compound	symmetry	functional	formation energy [eV/atom]
TaNb6Al	Cmmm	r2SCAN	-0.1
RbBiCuBr6	P1	r²SCAN+U+rVV10	-0.9
NaYZn(SO4)3	R3c, no. 161	r2SCAN	-2.0
Hf3RhCu2	Cmmm	r2SCAN	-0.4